{"formula": "Ni2PtFe", "sg": "Pmm2", "xc": "DFT-PBE", "magnetic moment per atom [μB/atom]": 1.19}
{"formula": "Ir2Pb2O5", "sg": "P4/mmm", "xc": "DFT-PBE", "magnetic moment per atom [μB/atom]": 0.10}
{"formula": "Co7Mn", "sg": "P4/mmm", "case": "+2.4% biaxial strain in the (001) plane, other dimensions held", "xc": "DFT-PBEsol", "magnetic moment per atom [μB/atom]": 1.61}
{"formula": "α-MnS", "sg": "Fm-3m", "case": "+2.4% biaxial strain in the (001) plane", "xc": "SCAN", "remark": "not the ground state", "magnetic moment per atom [μB/atom]": 2.47}